{"compound": "tetragonal ordered In0.5Ga0.5N", "space_group": "I-42d", "method": "DFT-r2SCAN", "remark": "signs depend on the cell's orientation", "clamped-ion electro-optic coefficient r41 [pm/V]": 0.08, "clamped-ion electro-optic coefficient r63 [pm/V]": 0.08}
{"compound": "trigonal ordered ZnSe0.5S0.5", "space_group": "P3m1", "method": "DFT-r2SCAN", "remark": "signs depend on the cell's orientation", "clamped-ion electro-optic coefficient r33 [pm/V]": 1.98, "clamped-ion electro-optic coefficient r13 [pm/V]": -0.73, "clamped-ion electro-optic coefficient r51 [pm/V]": -0.71, "clamped-ion electro-optic coefficient r22 [pm/V]": 0.18}
{"compound": "orthorhombic CaO2 (calcium dioxide)", "space_group": "Pna21", "method": "DFT-r2SCAN", "remark": "signs depend on the cell's orientation", "clamped-ion electro-optic coefficient r33 [pm/V]": -2.08, "clamped-ion electro-optic coefficient r23 [pm/V]": -0.52, "clamped-ion electro-optic coefficient r13 [pm/V]": -0.59, "clamped-ion electro-optic coefficient r42 [pm/V]": -0.48, "clamped-ion electro-optic coefficient r51 [pm/V]": -0.55}
{"compound": "orthorhombic BaCu2SnSe4 (barium copper tin selenide)", "space_group": "Ama2", "method": "r2SCAN and r2SCAN+rVV10", "remark": "signs depend on the cell's orientation", "clamped-ion electro-optic coefficient r33 [pm/V]": -2.13, "clamped-ion electro-optic coefficient r51 [pm/V]": 1.14, "clamped-ion electro-optic coefficient r23 [pm/V]": -2.57, "clamped-ion electro-optic coefficient r42 [pm/V]": -2.06, "clamped-ion electro-optic coefficient r13 [pm/V]": 1.22}
{"compound": "BaSrTeSe", "space_group": "R3m", "method": "r2SCAN and r2SCAN+rVV10", "remark": "signs depend on the cell's orientation", "clamped-ion electro-optic coefficient r51 [pm/V]": 0.13, "clamped-ion electro-optic coefficient r13 [pm/V]": 0.13, "clamped-ion electro-optic coefficient r22 [pm/V]": -0.20, "clamped-ion electro-optic coefficient r33 [pm/V]": -0.23}
{"compound": "rhombohedral SrBiO3", "space_group": "R3", "method": "DFT-r2SCAN", "remark": "signs depend on the cell's orientation", "clamped-ion electro-optic coefficient r41 [pm/V]": 0.00, "clamped-ion electro-optic coefficient r33 [pm/V]": 1.41, "clamped-ion electro-optic coefficient r51 [pm/V]": 0.28, "clamped-ion electro-optic coefficient r22 [pm/V]": -2.96, "clamped-ion electro-optic coefficient r11 [pm/V]": 0.21, "clamped-ion electro-optic coefficient r13 [pm/V]": 0.22}
{"compound": "WMo2Se6", "space_group": "P3m1", "method": "r2SCAN and r2SCAN+rVV10", "remark": "signs depend on the cell's orientation", "clamped-ion electro-optic coefficient r33 [pm/V]": 0.12, "clamped-ion electro-optic coefficient r22 [pm/V]": 0.11, "clamped-ion electro-optic coefficient r51 [pm/V]": -0.04, "clamped-ion electro-optic coefficient r13 [pm/V]": -0.01}
{"compound": "CuBS2", "space_group": "I-42d", "method": "DFT-r2SCAN", "remark": "signs depend on the cell's orientation", "clamped-ion electro-optic coefficient r41 [pm/V]": -0.49, "clamped-ion electro-optic coefficient r63 [pm/V]": -0.48}